Calculated properties

* BaCaTi2O6 (space group Pmm2): DFT (PBEsol) hole conductivity effective mass (directional harmonic mean) 1.188 m_e
* In₄Se₃S (space group P3m1): DFT (r2SCAN) hole conductivity effective mass (directional harmonic mean) 0.229 m_e
* Zr₂TiGeO₈ (space group Cm), (100) biaxial strain, ε∥ = +3%, ε⊥ = 0: TPSS (remark: doubtful) hole conductivity effective mass (directional harmonic mean) 7.291 m_e
* GeSi₆C₇ (space group R3m): GFN1-xTB (tight binding) hole conductivity effective mass (directional harmonic mean) 0.916 m_e
* PbS (space group Cmcm), on the lattice of SnS: DFT (LDA) (remark: doubtful) hole conductivity effective mass (directional harmonic mean) 0.179 m_e [expt.: unstrained PbS (Fm-3m): hole mass = 0.1 m_e]
* InGaAl₂N₄ (space group Cm), -2% equibiaxial strain in (001): DFT (PBE) hole conductivity effective mass (directional harmonic mean) 0.530 m_e, strain energy per atom 9.698 meV per atom, ⟨σ∥⟩ (tension positive) -6.439 GPa
* MgCd₃S₄ (space group Pm), using the MgZn₃S₄ cell parameters: vdW-DF-C09 hole conductivity effective mass (directional harmonic mean) 0.480 m_e
* CLYC (Cs₂LiYCl₆), uniaxial [110] strain of +1%: GLLB-SC (remark: doubtful) hole conductivity effective mass (directional harmonic mean) 1.886 m_e